Calculated properties

| Formula | Case | Method | Harmonic wavenumber (mode 1 of 3 in ascending order) [cm-1] | Harmonic wavenumber (mode 2 of 3 in ascending order) [cm-1] | Harmonic wavenumber (mode 3 of 3 in ascending order) [cm-1] |
|---|---|---|---|---|---|
| gaseous SeHCl⁺ | doublet, cation of: chlorohydridoselenium | ωB97X-D3(BJ) | 524 | 853 | 2403 |